Computed values

According to rev-vdW-DF2//r²SCAN+rVV10, the reaction O-WF5* + N2H4 → O-WF4(NHNH2)* + HF (co-reactant's ligand exchange; following O-H* + WF6 → O-WF5* + HF; the grafted W is bonded to one O of the surface) on hydroxylated α-cristobalite SiO₂(101) with 4.9 single silanols per nm² (lateral cell area of 1.63 nm²) (remark: r2SCAN+rVV10 missed its lab check on barriers; a higher saddle may lie on the way; a lower path may exist; the path ends above the lowest product, and the step's own rise may be far lower) has an overall barrier (largest rise from any state to a later one, desorption included) of 1.39 eV.